compound  space group  method  result
HgMnSe2  No. 156  r2SCAN+rVV10  nearest-neighbour bond length d(Mn–Se) 2.48 Å; nearest-neighbour bond length d(Hg–Se) 3.21 Å
Ni2MnF6  No. 162  r2SCAN+U  nearest-neighbour bond length d(Ni–F) 2.01 Å; nearest-neighbour bond length d(Mn–F) 2.13 Å
Cs2KRuO4  No. 82  DFT (r2SCAN)  nearest-neighbour bond length d(Ru–O) 1.82 Å; nearest-neighbour bond length d(K–O) 2.59 Å; nearest-neighbour bond length d(Cs–O) 2.93 Å
Hf3Zr2Si4  No. 14  DFT (r2SCAN)  distance between nearest silicon atoms 2.45 Å; nearest-neighbour bond length d(Hf–Si) 2.62 Å; nearest-neighbour bond length d(Zr–Si) 2.77 Å
C5H7N3S  No. 14  r2SCAN+rVV10  nearest-neighbour bond length d(H–N) 1.03 Å; nearest-neighbour bond length d(C–H) 1.09 Å; nearest-neighbour bond length d(C–N) 1.17 Å; nearest-neighbour bond length d(C–S) 1.74 Å
La2Pt3AgSn4  No. 115  DFT (r2SCAN)  nearest-neighbour bond length d(Pt–Sn) 2.62 Å; nearest-neighbour bond length d(Ag–Sn) 2.72 Å; nearest-neighbour bond length d(La–Sn) 3.48 Å
Rb6O  No. 176  DFT (r2SCAN)  nearest-neighbour bond length d(Rb–O) 2.70 Å; distance between nearest rubidium atoms 3.95 Å
Rb2Sb4O11  No. 12  DFT (r2SCAN)  nearest-neighbour bond length d(Sb–O) 1.92 Å; nearest-neighbour bond length d(Rb–O) 2.95 Å